| crystal | space group | system | method | minimum Si–As interatomic distance in charge state 0 [Å] | off-center distance of the Si dopant, charge state 0 [Å] |
|---|---|---|---|---|---|
| Ga7AlAs8 | F-43m | Si on Al's site, an ordered alloy | DD-RSH-CAM | 2.39 | 0.05 |